Computed values

DFT (LDA) gives PtTi₃ in #223 a density of states within about 0.4 eV of the Fermi level of 1.267 states/eV per atom.
DFT-PBEsol gives a Bi atom occupying a Si lattice site in Ta₄SiSe₈ in #216 (on 1 of 4 sublattice sites) a density of states within about 0.4 eV of the Fermi level of 0.549 states/eV per atom.
DFT-PBEsol gives a Zr atom occupying a Ni lattice site in fluorite-type nickel disilicide (on 1 of 8 sublattice sites) a density of states within about 0.4 eV of the Fermi level of 0.377 states/eV per atom.
DFT-PBEsol gives an Al atom occupying a Zn lattice site in Zn₂Pt₉Nb in #123 (on 1 of 4 sublattice sites) a density of states within about 0.4 eV of the Fermi level of 0.548 states/eV per atom.
DFT-r2SCAN predicts that a La atom occupying a Ba lattice site (6-fold site) in RhBa₄O₆ in #139 (on 1 of 12 sublattice sites) has a density of states within about 0.4 eV of the Fermi level of 0.293 states/eV per atom.
rVV10 predicts that a neutral missing Zr atom (site 2 of 2) in Zr₂Hf₃Se₆Te₄ in #156 (45-site supercell) has a density of states within about 0.4 eV of the Fermi level of 0.224 states/eV per atom.
DFT-r2SCAN predicts that a neutral missing Zr atom (next to 2 C and 4 N) in NbZrCN in #25 (32-site supercell) has a density of states within about 0.4 eV of the Fermi level of 0.315 states/eV per atom.
vdW-DF2 predicts that an Y atom occupying a Pt lattice site in Cu3Au-type Cu₃Pt (on 1 of 8 sublattice sites) has a density of states within about 0.4 eV of the Fermi level of 0.371 states/eV per atom.
vdW-DF3-opt2 predicts that Hf4CN3 in C2/m has a density of states within about 0.4 eV of the Fermi level of 0.267 states/eV per atom.
SOGGA predicts that GaGeSb in #166 has a density of states within about 0.4 eV of the Fermi level of 0.133 states/eV per atom.
MS0 predicts that CuGeAsTe in #160 has a density of states within about 0.4 eV of the Fermi level of 0.278 states/eV per atom.
DFT-HSE06 predicts that Y substituting for Ti (12-fold site) in Ti5Se4 in I4/m (1 in 15) has a density of states within about 0.4 eV of the Fermi level of 0.567 states/eV per atom.
DFT-r2SCAN predicts that a Sn atom occupying a Se lattice site (next to 2 Cu and 2 Ge) in orthorhombic copper germanium selenide (on 1 of 15 sublattice sites) has a density of states within about 0.4 eV of the Fermi level of 0.219 states/eV per atom.
DFT-r2SCAN gives Sr2ScIr4Ge3 in P-4m2 a density of states within about 0.4 eV of the Fermi level of 0.432 states/eV per atom.
DFT-PBEsol gives a Si atom occupying an Al lattice site in AlGaCa₂ in #63 (on 1 of 8 sublattice sites) a density of states within about 0.4 eV of the Fermi level of 0.632 states/eV per atom.
DFT-HSE06 predicts that an Au atom occupying a W lattice site in omega-tungsten diboride (dopant: Au, 25%) has a density of states within about 0.4 eV of the Fermi level of 0.214 states/eV per atom.
DFT-PBEsol predicts that Ti₂ScCa₃O₉ in #164 has a density of states within about 0.4 eV of the Fermi level of 0.399 states/eV per atom and a highest zone-centre vibration of the computed cell of 835.8 cm⁻¹.
DFT-r2SCAN gives Sr substituting for Ba (site 1 of 2) in Ba3Fe2ZnO9 in P-3m1 (1 in 6) a density of states within about 0.4 eV of the Fermi level of 0.256 states/eV per atom, a spin polarisation near the Fermi level of -29.07 %, a net spin moment of the cell of 12.49 μB and a largest spin moment on one atom of 2.692 μB.
BEEF-vdW gives RuCo₃Zr₄Si₄ in #2 a density of states within about 0.4 eV of the Fermi level of 0.602 states/eV per atom.
SOGGA11 gives Bi substituting for Mo (next to 2 S and 4 Te) in TiMo3S2Te6 in Pm (1 in 6) a density of states within about 0.4 eV of the Fermi level of 0.617 states/eV per atom.
DFT-HSE06 predicts that Ni₇Fe₅ in #65 has a density of states within about 0.4 eV of the Fermi level of 0.331 states/eV per atom, a spin polarisation near the Fermi level of -36.86 % and a largest spin moment on one atom of 3.219 μB.
DFT-HSE06 gives Mg substituting for In in Au2InAl3 in P-4m2 (1 in 4) a density of states within about 0.4 eV of the Fermi level of 0.269 states/eV per atom.
DFT-HSE06 gives a Ni atom occupying a Si lattice site in Sc₅Si₃ in #193 (on 1 of 12 sublattice sites) a density of states within about 0.4 eV of the Fermi level of 0.490 states/eV per atom.
HSEsol predicts that Al₂Ag₃Cu₃ in #25 has a density of states within about 0.4 eV of the Fermi level of 0.245 states/eV per atom.
DFT-r2SCAN gives a neutral Al interstitial in Al₆Pt₄Ba in #187 (33-site supercell) a density of states within about 0.4 eV of the Fermi level of 0.310 states/eV per atom.
DFT-r2SCAN gives a Zn atom occupying an Al lattice site in Al₄GaRhSc in #123 (on 1 of 16 sublattice sites) a density of states within about 0.4 eV of the Fermi level of 0.265 states/eV per atom.
DFT-r2SCAN predicts that a Ga atom occupying a B lattice site in Ni₄CaB in #191 (on 1 of 6 sublattice sites) has a density of states within about 0.4 eV of the Fermi level of 0.839 states/eV per atom.
DFT-r2SCAN predicts that Ni₄Sc₃Y in #166 has a density of states within about 0.4 eV of the Fermi level of 0.643 states/eV per atom.
DFT (LDA) predicts that a Ni atom occupying a Si lattice site in α-dicobalt silicide (on 1 of 8 sublattice sites) has a density of states within about 0.4 eV of the Fermi level of 1.163 states/eV per atom, a spin polarisation near the Fermi level of -19.43 %, a net spin moment of the cell of 8.226 μB and a largest spin moment on one atom of 0.830 μB.
HSE12 predicts that a F atom occupying a N lattice site (next to 6 Mo) in CrMo₂NbN₄ in #156 (on 1 of 16 sublattice sites) (remark: doubtful: the cells may differ in a second way, such as a distortion that only some of them made, so their differences needn't come from the stated change) has a density of states within about 0.4 eV of the Fermi level of 0.301 states/eV per atom.
optB88-vdW predicts that a neutral In interstitial in Pt8In2P in P4/mmm (33-atom cell) has a density of states within about 0.4 eV of the Fermi level of 0.345 states/eV per atom.
DFT (LDA) gives neutral Pd on the Cu site (site 3 of 7) in Cu₁₃Pd₃ in #38 (32-site supercell) a density of states within about 0.4 eV of the Fermi level of 0.320 states/eV per atom.